DFT results

- Mg at the Σ5 (310)[001] symmetric tilt grain boundary in bcc Mo, substituting for Mo, 3.19 solute atoms per nm²: r2SCAN shortest Mg-Mo distance 2.71 Å, Bader charge of the Mg solute 1.54 e, expansion normal to the boundary, relative to the clean one 0.07 Å